Simulation summary

Calculations on BaRhPb (space group Pnma) with PBE yield a D_calc of 9.05 g/cm^3, an energy above the convex hull of competing phases of 54 meV/atom, an atomization energy per atom of 3.86 eV per atom and a density of states at the Fermi level of 0.80 per eV per atom.
With r2SCAN, we obtain for GdCo₃ (space group #12) a D_calc of 9.31 g/cm^3, an energy above the convex hull of competing phases of -3 meV/atom, an atomization energy per atom of 4.63 eV per atom and a density of states at the Fermi level of 0.76 per eV per atom. In experiments on GdCo3 (R-3m), the density is 9.26 g/cm³.
Calculations on LaPa₃As (space group #139) with r2SCAN yield a D_calc of 11.81 g/cm^3, an energy above the convex hull of competing phases of 202 meV/atom, an atomization energy per atom of 5.72 eV per atom and a density of states at the Fermi level of 1.68 per eV per atom.
Calculations on AcRuGa₂ (space group #63) with r2SCAN yield a D_calc of 8.76 g/cm^3, an energy above the convex hull of competing phases of 64 meV/atom, an atomization energy per atom of 4.39 eV per atom and a density of states at the Fermi level of 0.62 per eV per atom.
Calculations on Mg₃Rh₈Tl₄Sn₃ (space group #139) with r2SCAN yield a D_calc of 10.84 g/cm^3, an energy above the convex hull of competing phases of 27 meV/atom, an atomization energy per atom of 4.14 eV per atom and a density of states at the Fermi level of 0.29 per eV per atom.
With r2SCAN, we obtain for KNaO (space group #129) a D_calc of 2.67 g/cm^3, an energy above the convex hull of competing phases of 2 meV/atom and an atomization energy per atom of 2.85 eV per atom.
With vdW-DF-cx, we obtain for Hf₂Br₆Cl (space group #2) a D_calc of 5.30 g/cm^3.
Calculations on BaHBr (space group #129) with r²SCAN+rVV10 yield a D_calc of 4.85 g/cm^3, an energy above the convex hull of competing phases of -50 meV/atom and an atomization energy per atom of 3.71 eV per atom. As measured, it has a density of 4.69 g/cm³ (PbFCl type).